r2SCAN+rVV10 predicts that antipolar Pbca-Hf0.5Zr0.5O2 with 6.25% of the host cations replaced by aluminum and 1.56% of the oxygen sites left vacant to compensate (clamped to the polar phase's (111) plane at 0% biaxial strain, in its own lowest orientation, one quasi-random Hf15Zr15Al2O63 cell) (remark: not checked against measurements) has a shortest pseudocubic lattice parameter of 4.992 Å, an intermediate edge length of the pseudocubic cell of 5.056 Å and a longest edge of the pseudocubic cell of 5.219 Å.
LDA gives monoclinic (P21/c) ZrO2 with N on 3.12% of the anion sites and compensating vacancies on 1.56% of the O sites (clamped to the polar phase's (001) plane at 0% biaxial strain, in its own lowest orientation, Zr32O61N2 cell) (remark: not checked against measurements) a shortest pseudocubic lattice parameter of 5.020 Å, an intermediate edge length of the pseudocubic cell of 5.208 Å and a longest edge of the pseudocubic cell of 5.252 Å.
r²SCAN predicts that monoclinic (P21/c) Hf0.5Zr0.5O2 with Lu on 6.25% of the cation sites and compensating vacancies on 1.56% of the O sites (clamped to the polar phase's (001) plane at -2% biaxial strain, in its own lowest orientation, one quasi-random Hf15Zr15Lu2O63 cell) (remark: not checked against measurements) has a shortest pseudocubic lattice parameter of 4.960 Å, an intermediate edge length of the pseudocubic cell of 5.166 Å and a longest edge of the pseudocubic cell of 5.398 Å.
PBEsol gives Hf0.5Zr0.5O2 with the monoclinic P21/c structure, Gd acceptors on 6.25% of the cation sublattice, O-site vacancies (1.56%) providing charge compensation (stress-free, one quasi-random Hf15Zr15Gd2O63 cell) (remark: not checked against measurements) a shortest pseudocubic lattice parameter of 5.152 Å, an intermediate edge length of the pseudocubic cell of 5.203 Å and a longest edge of the pseudocubic cell of 5.315 Å.
r²SCAN predicts that polar orthorhombic Hf0.5Zr0.5O2 with Ge substituting for 6.25% of the cations (clamped to the polar phase's (111) plane at -2% biaxial strain, in its own lowest orientation, one quasi-random Hf15Zr15Ge2O64 cell) (remark: not checked against measurements) has a shortest pseudocubic lattice parameter of 4.993 Å, an intermediate edge length of the pseudocubic cell of 5.035 Å and a longest edge of the pseudocubic cell of 5.266 Å.
PBEsol gives non-polar orthorhombic (Pbcn) HfO2 with Zr on 25% of the cation sites, with the dopants filling adjacent cation planes in turn, normal to the polar phase's c axis (stress-free, Hf24Zr8O64 cell) a shortest pseudocubic lattice parameter of 4.924 Å, an intermediate edge length of the pseudocubic cell of 5.201 Å and a longest edge of the pseudocubic cell of 5.707 Å.
r2SCAN+rVV10 predicts that antipolar Pbca-HfO2 with 18.8% of the host cations replaced by samarium and 4.69% of the oxygen sites left vacant to compensate (stress-free, one quasi-random Hf26Sm6O61 cell) (remark: not checked against measurements; a more distorted form of the stress-free antipolar phase is lower) has a shortest pseudocubic lattice parameter of 5.108 Å, an intermediate edge length of the pseudocubic cell of 5.143 Å and a longest edge of the pseudocubic cell of 5.242 Å.
r2SCAN+rVV10 gives P42/nmc-phase ZrO2 with 6.25% La and 3.12% Ti cation substitution, compensated by vacancies on 1.56% of the O sites (stress-free, one quasi-random Zr29La2TiO63 cell) (remark: not checked against measurements) a shortest pseudocubic lattice parameter of 5.121 Å, an intermediate edge length of the pseudocubic cell of 5.127 Å and a longest edge of the pseudocubic cell of 5.202 Å.
r²SCAN gives HfO2 with the monoclinic P21/c structure, Er acceptors on 6.25% of the cation sublattice, O-site vacancies (1.56%) providing charge compensation (clamped to the polar phase's (111) plane at -2% biaxial strain, in its own lowest orientation, one quasi-random Hf30Er2O63 cell) (remark: not checked against measurements; the monoclinic phase is strongly distorted) a shortest pseudocubic lattice parameter of 5.065 Å, an intermediate edge length of the pseudocubic cell of 5.157 Å and a longest edge of the pseudocubic cell of 5.344 Å.
r²SCAN predicts that P42/nmc-phase ZrO2 whose cation sites are 6.25% Bi and whose O sites are 1.56% vacant, the vacancies compensating the dopant (stress-free, one quasi-random Zr30Bi2O63 cell) (remark: not checked against measurements) has a shortest pseudocubic lattice parameter of 5.121 Å, an intermediate edge length of the pseudocubic cell of 5.124 Å and a longest edge of the pseudocubic cell of 5.258 Å.
r2SCAN+rVV10 predicts that Hf0.5Zr0.5O2 with the monoclinic P21/c structure, Mg acceptors on 3.12% of the cation sublattice, O-site vacancies (1.56%) providing charge compensation (clamped to the polar phase's (001) plane at 0% biaxial strain, in its own lowest orientation, one quasi-random Zr16Hf15MgO63 cell) (remark: not checked against measurements) has a shortest pseudocubic lattice parameter of 5.038 Å, an intermediate edge length of the pseudocubic cell of 5.241 Å and a longest edge of the pseudocubic cell of 5.267 Å.
r²SCAN predicts that tetragonal HfO2:Sc,Nb (P42/nmc, 12.5% Sc and 12.5% Nb relative to all cations) (stress-free, one quasi-random Hf24Sc4Nb4O64 cell) (remark: not checked against measurements) has a shortest pseudocubic lattice parameter of 5.052 Å, an intermediate edge length of the pseudocubic cell of 5.056 Å and a longest edge of the pseudocubic cell of 5.211 Å.
r²SCAN gives ZrO2 with the monoclinic P21/c structure, La acceptors on 6.25% of the cation sublattice, O-site vacancies (1.56%) providing charge compensation (clamped to the polar phase's (001) plane at +3% biaxial strain, in its own lowest orientation, one quasi-random Zr30La2O63 cell) (remark: not checked against measurements) a shortest pseudocubic lattice parameter of 5.156 Å, an intermediate edge length of the pseudocubic cell of 5.252 Å and a longest edge of the pseudocubic cell of 5.476 Å.
r²SCAN gives monoclinic (P21/c) HfO2 with Dy on 6.25% of the cation sites and compensating vacancies on 1.56% of the O sites (stress-free, one quasi-random Hf30Dy2O63 cell) (remark: not checked against measurements) a shortest pseudocubic lattice parameter of 5.151 Å, an intermediate edge length of the pseudocubic cell of 5.191 Å and a longest edge of the pseudocubic cell of 5.320 Å.
PBEsol predicts that P42/nmc-phase HfO2 whose cation sites are 6.25% B and whose O sites are 1.56% vacant, the vacancies compensating the dopant (stress-free, one quasi-random Hf30B2O63 cell) (remark: not checked against measurements; the tetragonal cell is distorted, and is tetragonal only on average) has a shortest pseudocubic lattice parameter of 5.044 Å, an intermediate edge length of the pseudocubic cell of 5.052 Å and a longest edge of the pseudocubic cell of 5.170 Å.
r²SCAN predicts that antipolar Pbca-Hf0.5Zr0.5O2 with 18.8% of the host cations replaced by gallium and 4.69% of the oxygen sites left vacant to compensate (stress-free, one quasi-random Hf13Zr13Ga6O61 cell) (remark: not checked against measurements) has a shortest pseudocubic lattice parameter of 5.012 Å, an intermediate edge length of the pseudocubic cell of 5.056 Å and a longest edge of the pseudocubic cell of 5.190 Å.
r²SCAN predicts that Ni-doped Pbcn HfO2 (3.12 cat.% Ni) with compensating O vacancies on 1.56% of O sites (stress-free, one quasi-random Hf31NiO63 cell) (remark: not checked against measurements) has a shortest pseudocubic lattice parameter of 4.905 Å, an intermediate edge length of the pseudocubic cell of 5.222 Å and a longest edge of the pseudocubic cell of 5.728 Å.
LDA predicts that P42/nmc-phase Hf0.5Zr0.5O2 whose cation sites are 6.25% Sr and whose O sites are 3.12% vacant, the vacancies compensating the dopant (clamped to the polar phase's (111) plane at 0% biaxial strain, in its own lowest orientation, one quasi-random Hf15Zr15Sr2O62 cell) (remark: not checked against measurements; the tetragonal cell is distorted, and is tetragonal only on average) has a shortest pseudocubic lattice parameter of 5.079 Å, an intermediate edge length of the pseudocubic cell of 5.087 Å and a longest edge of the pseudocubic cell of 5.098 Å.
PBEsol predicts that monoclinic Hf0.5Zr0.5O2 (P21/c) alloyed with Ce at 6.25% of the metal sites (stress-free, one quasi-random Hf15Zr15Ce2O64 cell) has a shortest pseudocubic lattice parameter of 5.142 Å, an intermediate edge length of the pseudocubic cell of 5.213 Å and a longest edge of the pseudocubic cell of 5.309 Å.
r2SCAN+rVV10 predicts that P42/nmc-phase Hf0.5Zr0.5O2 whose cation sites are 18.8% Cr and whose O sites are 4.69% vacant, the vacancies compensating the dopant (stress-free, one quasi-random Hf13Zr13Cr6O61 cell) (remark: not checked against measurements; the tetragonal cell is distorted, and is tetragonal only on average) has a shortest pseudocubic lattice parameter of 5.041 Å, an intermediate edge length of the pseudocubic cell of 5.046 Å and a longest edge of the pseudocubic cell of 5.167 Å.
r²SCAN predicts that Hf0.5Zr0.5O2 with the monoclinic P21/c structure, Gd acceptors on 6.25% of the cation sublattice, O-site vacancies (1.56%) providing charge compensation (clamped to the polar phase's (001) plane at -3% biaxial strain, in its own lowest orientation, one quasi-random Hf15Zr15Gd2O63 cell) (remark: not checked against measurements) has a shortest pseudocubic lattice parameter of 4.918 Å, an intermediate edge length of the pseudocubic cell of 5.126 Å and a longest edge of the pseudocubic cell of 5.476 Å.
r²SCAN gives orthorhombic HfO2 (Pbcn, nonpolar) with cation substitution levels of 12.5% Gd and 6.25% Ti and a compensating O-site vacancy fraction of 3.12% (stress-free, one quasi-random Hf26Gd4Ti2O62 cell) (remark: not checked against measurements) a shortest pseudocubic lattice parameter of 5.019 Å, an intermediate edge length of the pseudocubic cell of 5.238 Å and a longest edge of the pseudocubic cell of 5.703 Å.
PBEsol gives molybdenum-doped tetragonal Hf0.5Zr0.5O2 (P42/nmc), 12.5% of cation sites occupied by Mo, with compensating vacancies on 6.25% of cation sites (stress-free, one quasi-random Zr14Hf12Mo4O64 cell) (remark: not checked against measurements; the tetragonal cell is distorted, and is tetragonal only on average) a shortest pseudocubic lattice parameter of 5.062 Å, an intermediate edge length of the pseudocubic cell of 5.066 Å and a longest edge of the pseudocubic cell of 5.249 Å.
r2SCAN+rVV10 predicts that non-polar orthorhombic (Pbcn) HfO2 with Nb on 3.12% of the cation sites and N on 1.56% of the anion sites (stress-free, one quasi-random Hf31NbO63N cell) (remark: not checked against measurements) has a shortest pseudocubic lattice parameter of 4.898 Å, an intermediate edge length of the pseudocubic cell of 5.199 Å and a longest edge of the pseudocubic cell of 5.715 Å.